First-principles data

crystal; space group; system; method; remark; result; expt.
hexagonal Sn2InNi3; P6/mmm; +1.5% isotropic strain within the (0001) plane; vdW-DF-cx; -; "DOS within ~0.2 eV of E_F 0.400 states/eV per atom; ΔE vs. the undeformed cell 5.605 meV per atom; mean in-plane stress (negative in compression) 3.528 GPa"; -
trigonal CsSbTeO6; P312; -; MACE-MPA-0 (machine-learned potential); -; "elastic stiffness coefficient c44 8.78 GPa; Voigt-Reuss-Hill Poisson ratio ν_VRH 0.297; v_L (polycrystal) 3.946 km/s; v_t (polycrystal) 2.121 km/s; Debye temperature from elastic constants 264.2 K"; -
L10 FeNi; -; under biaxial strain of +1.5% in the (110) plane, other dimensions fixed; EAM (force field); -; lowest zone-center optical phonon frequency (negative if imaginary) 288.7 cm⁻¹; -
orthorhombic Ir5PdMo2; Amm2; -; r²SCAN; -; "density 18.09 g cm⁻³; average nearest-neighbor distance 2.701 Å; length of lattice vector a 4.392 Å; cell length b 5.524 Å; lattice parameter c 9.529 Å; mean nearest-neighbour (NN) distance of iridium for a coordination number of 12 2.734 Å"; -
trigonal Al2Ga3La; P-3m1; -; WC; -; formation energy per atom -0.39 eV/atom; -
ZnIn2ZrN4; I-4; on the lattice of ZnSc2ZrN4; PBEsol0; -; calculated energy gap 3.28 eV; -
SnPbGe4S2Te4; Cm; +3% biaxial strain in the (001) plane; HSE06; -; "longest Sn–neighbour distance in the first coordination sphere 2.727 Å; strain perpendicular to the (001) plane -2.516 %"; -
hexagonal Sn2ZnCuBa2; P-6m2; -; HSE06; -; calculated energy gap 0.00 eV; -
inverse perovskite InEr3N; -; -; r²SCAN; -; "DOS within ~0.2 eV of E_F 1.542 states/eV per atom; spin polarisation near the Fermi level -83.41 %; max. atomic spin moment m_s 2.795 μB"; -
Tl2SiSe3; P-1; -0.8% biaxial strain in the (001) plane; HSE06; -; calculated energy gap 2.32 eV; unstrained Tl2SiSe3 (phase not stated): band gap = 2.1 eV
Al2Ga2P2BiSb; Pmm2; -; LDA; -; "DOS within ~0.2 eV of E_F 0.029 states/eV per atom; Hill-averaged shear modulus G_H 37.99 GPa; aggregate Young's modulus Y (VRH) 95.69 GPa; Voigt-Reuss-Hill Poisson ratio ν_VRH 0.260; v_L (polycrystal) 4.826 km/s; v_t (polycrystal) 2.750 km/s"; -
CuAgGa2Br8; C2; at 3 GPa; r²SCAN; doubtful: two programs disagree under PBEsol; cell length b 10.59 Å; -
Sc2GaAl2N5; I-4m2; -; TM; -; volume per atom 12.2 Å^3/atom; -
orthorhombic Zn3STe2; Cmc21; -; r²SCAN+D3(BJ); -; hole effective mass (harmonic mean over directions) 0.392 m_e; -
tetragonal Ga3CdCa; I-4m2; -; HSE12; -; bulk modulus B 55 GPa; -
trigonal Zn4Ca4S5Se3; P3m1; -; SCAN+rVV10; -; hole effective mass (harmonic mean over directions) 0.568 m_e; -